Experimentally, SnSe (Fm-3m) has a = 6.02 Å (halite, 298 K). Experimentally, SnSe (Pnma) has a density of 6.179 g/cm³. NaCl-type tin selenide was studied in r2SCAN, where its ρ equals 6.032 g/cm³, its mean nearest-neighbour distance equals 3.008 angstrom, its a-axis lattice constant equals 6.015 angstrom and its mean Sn-site bond distance (CN = 6) equals 3.008 angstrom.